formula, space group, case, observed, theory, result
FeNiO₂F₂, "Pc, #7", -, -, PBE+U, cell volume per atom 11.1 Å³/atom
HfPdGe₂Si₂, "C2, #5", pressurized to 5 GPa, -, PET-OMat-S (machine-learned potential), cell volume per atom 15.8 Å³/atom
Ga3AlAs4, P3m1, +3.6% uniaxial strain along [0001], "Ga0.75Al0.25As (alloy, F-43m): band gap 1.81 eV (film, 300 K, direct, reflectivity)", GW (G₀W₀@PBE), calculated Eg 1.10 eV
PO2, Fm-3m, -, -, SCAN, Fermi-level density of states 0.351 states/eV per atom; Fermi-surface average of vF 5.213 10⁵ m/s